Computed values

| formula | space group | case | functional | average outward movement of the atoms coordinating the defect site [Å] | maximum host-atom displacement [Å] |
|---|---|---|---|---|---|
| Ga2In5P7 | Cm | neutral vacancy on the In sublattice (VIn) (site 3 of 3), supercell size: 28 atoms | DFT (PBEsol) | -0.473 | 0.763 |
| Be4HfTi3Si4 | P2/m | neutral Ti vacancy (site 3 of 3), 24-atom cell | DFT (PBEsol) | -0.046 | 0.132 |
| C2SiTa | P63mc | neutral Si antisite on the C site (SiC) (next to 1 Si and 3 Ta), supercell size: 32 atoms | DFT (PBEsol) | 0.313 | 0.796 |
| AgCo | R-3m | neutral vacancy on the Co sublattice (VCo), supercell size: 32 atoms | DFT (PBEsol) | 0.039 | 0.201 |